DFT results

Task: estimate the DFT-r2SCAN result for substitutional aluminum (Al_Ge) in Ge (charge -1).
Answer: Al–Ge distance to the 4 nearest Ge neighbors 2.45 Å and force constant k of the Al–Ge stretch (4 nearest Ge atoms) 7.1 eV/Å²